* Li<sub>2</sub>CdGeS<sub>3</sub>Se (space group No. 8): r2SCAN bulk elastic modulus 43 GPa
* Pd5Cu3 (space group P4/mmm): PBEsol bulk elastic modulus 191 GPa
* InGaAl5As7 (space group R3m), on the lattice of InGaAl5P7: PET-OMAD-S (machine-learned potential) bulk elastic modulus 106 GPa
* Ba<sub>2</sub>HfTaO<sub>6</sub> (space group No. 123): PBEsol bulk elastic modulus 184 GPa